Sc$_{3}$AsTe$_{2}$ (R-3m) was studied in r2SCAN+rVV10, with independent particles, where its film's extinction coefficient k at 365 nm equals 1.60 and its film's refractive index n at 365 nm equals 2.71.
Within r2SCAN with the gap of HSE06, with independent particles, TaVO4 (I41md) is found to have a film's extinction coefficient k at 365 nm of 1.00 and a film's refractive index n at 365 nm of 2.16.
Within r2SCAN with the gap of HSE06, with independent particles, MgCuS$_{3}$ (C2/c) is found to have a film's extinction coefficient k at 365 nm of 0.78 and a film's refractive index n at 365 nm of 2.66.
Ti$_{3}$Pb$_{2}$O$_{8}$ (C2/m) was studied in r2SCAN+rVV10 with the gap of HSE06, with independent particles, where its film's extinction coefficient k at 365 nm equals 0.01 and its film's refractive index n at 365 nm equals 2.73.
Within r2SCAN, with independent particles, CrTaB$_{4}$ (P6/mmm) is found to have a film's extinction coefficient k at 365 nm of 2.50 and a film's refractive index n at 365 nm of 2.45.
VZrF$_{6}$ (Fm-3m) was studied in r2SCAN with the gap of HSE06, with independent particles, where its film's extinction coefficient k at 365 nm equals 0.93 and its film's refractive index n at 365 nm equals 2.06.
Within r2SCAN+rVV10, with independent particles, LaSbTe (P4/nmm) is found to have a film's extinction coefficient k at 365 nm of 1.99 and a film's refractive index n at 365 nm of 3.08.
Within r2SCAN, with independent particles, Fe$_{4}$Nb$_{4}$Si$_{7}$ (I4/mmm) is found to have a film's extinction coefficient k at 365 nm of 2.27 and a film's refractive index n at 365 nm of 2.98.
Sc$_{3}$LiO$_{4}$ (I4/mmm) was studied in r2SCAN, with independent particles, where its film's extinction coefficient k at 365 nm equals 0.25 and its film's refractive index n at 365 nm equals 0.94.